With r2SCAN meta-GGA, we obtain for an O vacancy holding one H in amorphous In-W oxide (In:W = 5:1) (remark: a learned potential made the glass; not checked against measurements) a standard deviation over vacancy sites of the energy change per H on trapping H from H$_2$ gas, charge 0 for the empty and +1 for the filled vacancy, Fermi level at the conduction band minimum (CBM) of 1.10 eV.
With HSE06 hybrid DFT, we obtain for Ga on Si's site near the interface of amorphous SiO2 on amorphous InGaZnO4 (5.7 Å into the amorphous SiO2 from interface 1, at a site bonded to 4 O) (remark: one site in one model; shallow levels aren't counted) a stable charge state at the a-InGaZnO$_4$ VBM of 1 e and an equilibrium defect charge in the n-type limit, E$_F$ = E$_C$ of amorphous InGaZnO$_4$ of -1 e.
With DFT (PBEsol), we obtain for the band of the bend of OH bonded to two Hf (the lower in wavenumber of 2 such; 3 modes per cell) at the reacting site before the step O-H* + TiCl4 → O-TiCl3* + HCl on hydroxylated m-HfO$_2$(-111) (2.3 terminal OH and 2.3 μ-OH per nm²) (A$_{cell}$ = 1.3 nm²) (remark: such values missed their lab check in r2SCAN+rVV10) an intensity-weighted mean harmonic frequency of 1012 1/cm.
With r2SCAN meta-GGA, we obtain for substitutional V on the W site at the maximum of the generalized stacking fault energy (GSFE) curve for 1/2[11-1] slip on the (112) plane in cubic tungsten (Im-3m) a net atomic charge of V from Bader analysis, site nearest the fault plane of 0.77 e, a nearest-neighbor distance of V on the site nearest the fault plane of 2.678 Å, a Bader charge of V far from the fault of 0.86 e, a shortest bond length of V in the bulk-like region away from the fault of 2.726 Å and a relaxation volume far from the fault of -2.5 Å³.
Calculations on Ag at the Ge position (AgGe) in rutile germania (charge 0, spin 1/2, about D2h symmetry, nucleus: O with 2 Ge at 1.82 Å and 1 Ag at 2.05 Å, 2.05 Å from the atom with the most spin, mean of 2 alike) with HSE06 hybrid DFT yield an isotropic hyperfine interaction with the oxygen-17 nucleus of -115 MHz, a ¹⁷O dipolar hyperfine coupling T (A∥ = a$_{iso}$ + 2T) of -30.0 MHz, a ¹⁷O quadrupole coupling constant of 8.56 MHz, an EFG asymmetry (V$_{xx}$ − V$_{yy}$)/V$_{zz}$ of 0.00, a Voronoi atomic spin population ρ of 0.176 electrons and a s-orbital spin population in the atom's PAW sphere of 0.014 electrons.
Calculations on the tetragonal (P42/nmc) phase of HfO$_2$ doped with Lu on 6.25% of cation sites, with 1.56% of the O sites vacant for charge compensation (on a (001) polar-phase template at -2% epitaxial strain, in its own energetically favored orientation, one Hf$_{30}$Lu$_2$O$_{63}$ quasirandom configuration) with r2SCAN+rVV10 yield a mass density of 10.790 g cm⁻³ and an effective infrared-active mode frequency of 217 1/cm.
With r2SCAN+rVV10, we obtain for Br-substituted TiO$_2$-terminated tetragonal SrTiO$_3$(001), initially bare, with 5.0 O per nm² each swapped for 2 Br (A = 1.21 nm² per surface cell) (remark: a rebuilt layer, which a real surface needn't reach; from a provisional projection) an average ICOHP of uncleaved strontium–oxygen back bonds before the surface is modified (raised surface Sr with 5 added Br attached) of -0.65 eV and an average ICOHP(Sr–O) after modification over the back bonds that remain intact for a lifted surface Sr bound to 5 added Br of -0.66 eV.
Calculations on the band of the O-H stretch of hydrogen-bonded OH bonded to Si (one mode per cell) at the reacting site after the step O-SiMe3* + MgCp2 → O-Mg(C5H5)* + Si(C5H5)Me3 (earlier: SiMe3(NMe2) binds at O-H and loses NMe2 as HNMe2) on α-cristobalite SiO$_2$(101) surface with 4.9 single silanol groups per nm² (A$_{cell}$ = 1.6 nm²) with r2SCAN+rVV10 (remark: not checked against measurements; the product may have lower forms) yield an infrared intensity I$_⊥$ (per cell, field perpendicular to the surface plane) of 3.6 km/mol.